First-principles data

At the r2SCAN meta-GGA level, O-deficient site (V_O) with added F close to the a-HfO2/a-In2O3 interface (distance from interface 1 into the amorphous In2O3: 2.4 Å) (remark: one site in one model; a lower structure may be missing; not checked against measurements) shows a ΔE_pass relative to F2 molecules, E_F at mid-gap of a-In2O3 (negative = exothermic) of -3.28 eV and a reaction energy for passivating the defect with HF and liberating 1/2 H2, Fermi level at the middle of the amorphous In2O3 band gap (exothermic negative) of -0.46 eV.

According to r2SCAN meta-GGA, O-deficient site (V_O) with added F close to the a-Al2O3/a-InGaZnO4 interface (distance from interface 1 into the amorphous Al2O3: 1.2 Å) (remark: one site in one model; includes a wider rearrangement of the stack; a lower structure may be missing; not checked against measurements) has a ΔE_pass relative to F2 molecules, E_F at mid-gap of a-InGaZnO4 (negative = exothermic) of -2.94 eV and a reaction energy for passivating the defect with HF and liberating 1/2 H2, Fermi level at the middle of the amorphous InGaZnO4 band gap (exothermic negative) of -0.12 eV.

According to HISS, an N dangling bond (backed by two Si) with added F near the interface of nitrided SiO2 on Si(001) (distance from interface 2 into the amorphous SiO2: 2.0 Å) (remark: one site in one model; the site was built around H, so may be tight; a lower structure may be missing; not checked against measurements) has an E(products) − E(reactants) for passivation by atom exchange with molecular F2, with ε_F at silicon midgap of -1.31 eV and a reaction energy ΔE of defect + HF → passivated defect + 1/2 H2 (Fermi level at Si midgap, negative when exothermic) of 1.73 eV.

At the HISS level, an O vacancy with added F near the interface of amorphous SiO2 on amorphous InGaZnO4 (model 2) (1.8 Å into the amorphous SiO2 from interface 2) (remark: one site in one model; not checked against measurements) shows a ΔE_pass relative to F2 molecules, E_F at mid-gap of a-InGaZnO4 (negative = exothermic) of -4.16 eV and a reaction energy for passivating the defect with HF and liberating 1/2 H2, Fermi level at the middle of the amorphous InGaZnO4 band gap (exothermic negative) of -1.12 eV.

At the r2SCAN meta-GGA level, O vacancy with 2 added F atoms near the amorphous HfO2/amorphous In3GaZn2O8 interface (distance from interface 1 into the amorphous HfO2: 0.1 Å) (remark: one site in one model; a lower structure may be missing; not checked against measurements) shows a ΔE_pass relative to F2 molecules, E_F at mid-gap of a-In3GaZn2O8 (negative = exothermic) of -6.16 eV and an energy change on passivating with 2 HF and liberating H2 (negative if exothermic), E_F at mid-gap of amorphous In3GaZn2O8 of -0.53 eV.

At the HSE06 hybrid DFT level, O vacancy with 2 added F atoms near the amorphous Al2O3/amorphous InGaZn4O7 interface (distance from interface 1 into the amorphous Al2O3: 5.2 Å) (remark: one site in one model; a nearby site is lower; a lower state of another sort isn't counted; includes a wider rearrangement of the stack; a lower structure may be missing; not checked against measurements) shows a ΔE_pass relative to F2 molecules, E_F at mid-gap of a-InGaZn4O7 (negative = exothermic) of -4.83 eV and an energy change on passivating with 2 HF and liberating H2 (negative if exothermic), E_F at mid-gap of amorphous InGaZn4O7 of 0.98 eV.